Simulation summary

cyclic CCCHCH₂CHCCHCH adsorbed on the Pt(111) surface by rev-vdW-DF2 (remark: this method missed its lab check) => formation energy (against CH4(g) and H2(g)) 8.42 eV
low-density amorphous structure of InGaZnO₄ at 5.24 grams per cubic centimetre, O atom (bonded to 2 In and 1 Ga; 3.42 Å from the defect) at an O vacancy with one H 3.7 Å away (charge -1; as H on metal; the missing O was bonded to 1 In and 2 Zn; the metals nearest to the vacant site are In at 1.7 Å, Zn at 1.8 Å, Zn at 1.9 Å, Zn at 2.5 Å and Zn at 3.2 Å) by LAK on r²SCAN geometries (remark: such values missed their lab check; a learned potential made the glass; metals trap two of the electrons, and in HSE06 such forms are almost never as stable as charge +1) => quadrupole coupling C_Q of ¹⁷O 5.21 MHz
stibnite (Sb₂S₃), Ge replacing S (Ge_S), Wyckoff position 4c, 3-fold coordinated by Sb, mean distance 2.75 Å, elemental reservoirs by HSE (remark: not checked against measurements) => formation energy with Fermi level in mid gap 1.48 eV, most stable charge with Fermi level in mid gap 2 e, formation energy with Fermi level at valence band top (charge +4) -1.77 eV, formation energy with Fermi level at valence band top (charge +2) -0.36 eV, formation energy with Fermi level at valence band top (charge 0) 1.61 eV, formation energy with Fermi level at valence band top (charge -2) 4.15 eV
Nb in Im3̄m, suspended (110)-oriented film, 1.17 nm in thickness,, 5 atomic layers thick, top surface covered by an ordered fluorine overlayer at 6.4 atoms nm⁻², T = 300 K, current ∥ [11̄1̄] by PBEsol on rescaled r²SCAN geometries (remark: not checked against measurements) => ballistic conductance per width 17.1 G₀/nm, ballistic conductance per cross-sectional area 1.14 ×10¹⁵ S/m², ratio to the bulk's ballistic conductance per area 0.595, ratio to the bulk's conductivity (at the same constant relaxation time) 0.387, ratio to the clean film's ballistic conductance (along the same crystal direction) 0.823
amorphous Na2Si2O5, over 5 cells of 108 atoms by rev-vdW-DF2 on r²SCAN+rVV10 geometries (remark: a learned potential made the glass) => calculated median gap at Γ with tail states 3.43 eV
atomic Cl adsorbed on Si-terminated NiSi₂(111) precovered with 15.6 Si per nm², simulation cell of 1.15 nm² in the surface plane by rev-vdW-DF2 => shortest bond from adsorbate Cl to surface Si 2.11 Å
alpha-Al₂O₃ in R3̄c, defect pair of Hf replacing Al and the H interstitial (Hf_Al–Hᵢ), charge -1, spin 1/2, about C1 symmetry, nucleus: Hf with 1 H at 1.76 Å and 6 O at 2.07 to 2.21 Å, part of the defect and with the most spin by PBEsol on HSE06 geometries => net spin on the atom (in its Voronoi cell) 0.465 electrons
amorphous gallium zinc oxide with an atomic Ga:Zn ratio of 1:1, O atom (bonded to 2 Ga and 1 Zn; 1.81 Å from the defect) at an O vacancy holding two H (charge +2; as one H on metal and a hydroxyl; the missing O was bonded to 2 Ga and 1 Zn; nearest metals Ga at 1.8 Å, Zn at 2.2 Å, Ga at 2.9 Å, Zn at 3.1 Å and Ga at 3.2 Å) by LAK on r²SCAN geometries (remark: such values missed their lab check; a learned potential made the glass) => quadrupole coupling C_Q of ¹⁷O 4.51 MHz
amorphous Ga-Zn oxide (Ga:Zn = 5:1), O atom (of a hydroxyl; neighbours Ga at 1.89 Å (which has 4 O), Ga at 1.94 Å (4 O); H at 0.968 Å; 0.97 Å from the defect) at interstitial H (charge +1; as a hydroxyl; nearest metals Ga at 2.5 Å, Ga at 2.6 Å, Ga at 3.1 Å, Ga at 3.4 Å and Ga at 3.5 Å) by r²SCAN ΔSCF (remark: a learned potential made the glass; without the cell's charged background, about 0.2 eV higher per unit of positive charge) => core-level O 1s binding-energy shift (relative to its element's mean in the defect-free film) 2.41 eV
aqueous equilibrium [Ce(H2O)9]⁴⁺ + C2H4O7P2⁴⁻ ⇌ [Ce(C2H5O7P2)(OH)(H2O)4] + 4 H2O, ligand, in any protonation state: 1-hydroxyethane-1,1-diphosphonate by PBE0-D3(BJ)/SMD//B3LYP-D4 with no outer waters (remark: the same calculation in ωB97M-V/SMD missed its lab check; the method's mean absolute error on like measurements is 10.0 log units) => log10 of the binding constant at 25 °C 63.9
MoSSe homobilayer with atomic sequence S-Mo-Se-Se-Mo-S from the bottom, stacked midway between AbA BcB and AbA CaC, anion sites in capitals, lowest plane first, at a biaxial strain of -2% by r²SCAN+rVV10 (remark: not checked against measurements) => energy relative to AbA BcB stacking 11.98 meV per unit cell, interlayer spacing between the facing atomic planes 3.441 Å
alpha-quartz SiO₂ in P3₂21, defect pair of Sn replacing Si and the Na interstitial (Sn_Si–Naᵢ), minimum-energy configuration at every charge state by HSE (remark: the supercell may bias an open shell's anisotropy; depends on the cell's size; not checked against measurements) => transition level above the valence band top at a hydrostatic volume change of -1.5% (+1/0) 4.859 eV, transition level above the valence band top at a hydrostatic volume change of +1.5% (+1/0) 4.751 eV, transition level above the valence band top at -2% biaxial strain in the (001) plane (+1/0) 4.890 eV, transition level above the valence band top at +2% biaxial strain in the (001) plane (+1/0) 4.710 eV, transition level above the valence band top at -1% strain under uniaxial stress along [100] in the most favourable orientation (+1/0) 4.853 eV, transition level above the valence band top at +1% strain under uniaxial stress along [100] in the most favourable orientation (+1/0) 4.757 eV
polar orthorhombic (Pca21) ZrO2 with Y on 6.25% of the cation sites and H on 3.12% of the anion sites, stress-free, one quasi-random Zr30Y2O62H2 cell, uniform polarization reversal through the tetragonal structure by GGA-PBEsol (remark: not checked against measurements) => switching barrier 39.9 meV per formula unit, energy of the reversed state relative to the start, with the dopants left in place 16.4 meV per formula unit, spontaneous polarization (half the charge switched along c) 49.9 μC/cm²
beta-Ga₂O₃, defect pair of S replacing O and Zn replacing Ga (S_O–Zn_Ga), charge 0, spin 1/2, on the Ga site with 4 O at a mean 1.84 Å and the O site with 3 Ga at a mean 1.91 Å, about Cs symmetry, nucleus: Ga with 5 O at 1.94 to 2.12 Å and 1 S at 2.32 Å, 2.32 Å from the atom with the most spin, mean of 2 alike by HSE (remark: this charge is never the stable one; the isotropic part lacks core polarization) => isotropic ⁶⁹Ga hyperfine coupling a -50.4 MHz, axial ⁶⁹Ga hyperfine coupling b (A∥ = a + 2b) -0.71 MHz
h-BN in P63/mmc, Al on B's site next to Si on B's site, at the measured lattice, charge 0, spin 1/2, about C1 symmetry, nucleus: B with 3 N at 1.43 to 1.46 Å, 2.62 Å from the atom with the most spin by HSE (remark: in a test radical the isotropic part was over 25% off the all-electron value) => isotropic ¹¹B hyperfine coupling a -1.59 MHz, axial ¹¹B hyperfine coupling b (A∥ = a + 2b) 0.61 MHz
tin segregated at the Cu(111)∥Mo(110) coincidence interface, 1 solute per 1.11 nm², 10:8 surface unit cell match, twist angle 5.3°, Mo strain 0.3% and -1.7% by r²SCAN (remark: not checked against measurements; an idealized interface, with no sites tried inside the Mo; the conductor would break within itself first) => free-surface segregation energy from a substitutional site in bulk Cu (negative if bound) (solute on the Cu fracture surface) -1.52 eV